Te-doped Σ9 (221)[1-10] symmetric tilt grain boundary of fcc Ag, Ag-site substitution, d = 1.8 Å from the GB plane, GB area per solute 0.76 nm²
functional: r2SCAN meta-GGA
remark: this method missed its lab check
segregation energy from a substitutional site in bulk Ag (negative if bound): -0.25 eV